Calculated properties

Compound, Symmetry, Theory, Remark, Result
tetragonal La₂Pd₃Zn₄Sn intermetallic, "P4̄m2, #115", DFT (r2SCAN), -, average net Bader charge per La atom 1.58 e; average net Bader charge per Pd atom -0.97 e; average net Bader charge per Zn atom -0.01 e; average net Bader charge per Sn atom -0.20 e
tetragonal ErW(CN)₈·4H₂O, "P4/nmm, #129", hybrid DFT (HSE06), 4f moments left out, magnitude of the largest W magnetic moment within atomic spheres 0.40 Bohr magnetons